Task: estimate the HSE06 ΔSCF on r2SCAN+rVV10 geometries result for an As atom (bonded to 3 H, and to Zr of the surface) of intact adsorbed AsH3 on surface-hydroxylated m-ZrO2(-111) (4.5 OH_br/nm²) (coverage 0.75 per nm²) (remark: not checked against measurements).
Answer: As 3d5/2 binding energy shift relative to As bonded to 3 H in gas-phase AsH3 -0.90 eV

Q: What does r2SCAN ΔSCF on r2SCAN+rVV10 geometries give for a surface As atom (bonded to 2 Ga and In, and to Si of the adsorbate; 0.5 Å below the adsorbate-free surface's top heavy atom) beside reacted SiH2Cl2 (split into ClH2Si (on As) and Cl (on Ga)) on bare In0.5Ga0.5As(110) (coverage 0.69 per nm²) (remark: its lab check passed, but had no case like this; the alloy is an ordered stand-in; other products may be lower)?
A: The ΔBE(As 3d5/2) vs. the substrate peak is 0.53 eV, the initial-state term of ΔEB(As 3d5/2) relative to the substrate line is 0.28 eV and the final-state component of the As 3d5/2 CLS (referenced to the substrate line) is 0.25 eV.

Task: estimate the HSE06 ΔSCF on r2SCAN+rVV10 geometries result for an As atom (in AsH2; bonded to 2 H, and to 2 Al of the surface) of reacted AsH3 (split into AsH2 (on Al) and H (on N)) on bare, unpassivated (10-10) AlN (coverage 1.08 per nm²) (remark: not checked against measurements; other products may be lower).
Answer: As 3d5/2 binding energy shift relative to As bonded to 3 H in gas-phase AsH3 -2.35 eV

Q: What does PBEsol ΔSCF on r2SCAN+rVV10 geometries give for a surface As atom (bonded to 3 In, and to Si of the adsorbate; 0.3 Å below the adsorbate-free surface's top heavy atom) beside the adsorbed product of the step SiMe3(NMe2) → SiMe3* + NMe2* on bare, unpassivated (110) InAs (coverage 0.64 per nm²) (remark: its lab check passed, but had no case like this; the product may have lower forms)?
A: The ΔBE(As 3d5/2) vs. the substrate peak is 0.17 eV.

Task: estimate the r2SCAN ΔSCF on r2SCAN+rVV10 geometries result for a surface As atom (bonded to Ga, and to F and Cl of the adsorbate; 2.0 Å above the adsorbate-free surface's top heavy atom) beside reacted ClF3 (split into Cl (on As), F (on As) and 2 × F (on Ga)) on bare, unpassivated (110) GaAs (coverage 0.74 per nm²) (remark: its lab check passed, but had no case like this; other products may be lower).
Answer: ΔBE(As 3d5/2) vs. the substrate peak 2.17 eV, initial-state term of ΔEB(As 3d5/2) relative to the substrate line 1.21 eV and final-state component of the As 3d5/2 CLS (referenced to the substrate line) 0.96 eV